First-principles data

Formula; Symmetry; System; Theory; max. power factor/τ (T = 300 K) [×10¹⁰ W/(m K² s)]; max. power factor/τ (T = 600 K) [×10¹⁰ W/(m K² s)]; max. power factor/τ (T = 900 K) [×10¹⁰ W/(m K² s)]
Zn2VN3; Cmc21; holes; r2SCAN + spin-orbit coupling; 10; 26; 38